Calculations on HfTe18Ti5 [P1, No. 1] with HSE06+D3(BJ) (remark: doubtful: it includes the strain energy of another functional's geometry) yield a ΔE_mix vs. P21/m HfTe3 and P21/m TiTe3 of 3.658 meV per atom.